Task: estimate the r2SCAN result for Cu4AuBi (F-43m).
Answer: computed bandgap energy 0.00 eV

Task: estimate the HSE06 result for CrNaO4Rb2 (P21, monoclinic).
Answer: computed bandgap energy 2.46 eV

Task: estimate the HSE06 result for AlCl4H (C2/c, monoclinic).
Answer: computed bandgap energy 6.75 eV

Task: estimate the HSE06 result for Ca2Fe7O11 (C2/m, monoclinic).
Answer: computed bandgap energy 0.75 eV

Q: What does HSE06 give for Ba2CeO6U (C2/m, monoclinic)?
A: The computed bandgap energy is 2.72 eV.

Task: estimate the r2SCAN result for MgPdSrZn (R3m, rhombohedral).
Answer: computed bandgap energy 0.00 eV

Task: estimate the r2SCAN result for BaInZn (P-6m2, hexagonal).
Answer: computed bandgap energy 0.00 eV

Q: What does HSE06 give for C26H22Cl2IrN6 (P-1, triclinic)?
A: The computed bandgap energy is 0.90 eV.

Task: estimate the HSE06 result for beta-AlH6Na3 (Fm-3m, cubic).
Answer: computed bandgap energy 3.55 eV

Task: estimate the HSE06 result for CeCl8Cs2 (C2/m, monoclinic).
Answer: computed bandgap energy 3.19 eV

Task: estimate the HSE06 result for CaSc2Se4 (Cmcm, orthorhombic).
Answer: computed bandgap energy 1.32 eV

Task: estimate the HSE06 result for NiO6SnTe (P-31c, trigonal).
Answer: computed bandgap energy 2.32 eV

Task: estimate the HSE06 result for NiO2Se (C2, monoclinic).
Answer: computed bandgap energy 2.04 eV

Q: What does HSE06 give for 2H-MoTe2 (P63/mmc, hexagonal)?
A: The computed bandgap energy is 1.19 eV.
Experimentally, it has a band gap of 1.0 eV (2H, indirect, bulk).

Task: estimate the HSE06 result for I3Ni (C2/m, monoclinic).
Answer: computed bandgap energy 0.00 eV

Task: estimate the HSE06 result for BrClHTm (P63mc, hexagonal) (remark: 4f levels left out).
Answer: computed bandgap energy 5.07 eV